Calculated properties

Formula, Space group, Functional, Result
RuV2Ti, F-43m, WC, density of states within about 0.2 eV of the Fermi level 1.161 states/eV per atom; mean Fermi velocity 3.745 10⁵ m/s
AgLaTe, P4/nmm, WC, density of states within about 0.2 eV of the Fermi level 0.263 states/eV per atom